Computed values

amorphous SiO2 surface carrying 4.1 × 10¹⁴ OH/cm², band of the O-H stretch of OH bonded to Si (2 modes per cell) at the reacting site before the step O-H* + SiH3(NiPr2) → O-SiH3* + HNiPr2, 1.5 nm² cell / PBEsol (remark: not checked against measurements; one small patch, and a learned potential made the glass) / infrared intensity (per cell, field normal to the surface): 120 km/mol
2×1-reconstructed (100) face of silicon with each row consisting of identically oriented OH–Si–Si–H dimers, band of the rock of CH3 bonded to N (mixed with the rock of CH3 bonded to C; the higher in wavenumber of 2 such; 3 modes per cell) at the reacting site after the step O-H* + Hf(NEtMe)4 → O-Hf(NEtMe)3* + HNEtMe, 1.2 nm² cell / rev-vdW-DF2 (remark: not checked against measurements; the product may have lower forms) / infrared intensity (per cell, field normal to the surface): 19 km/mol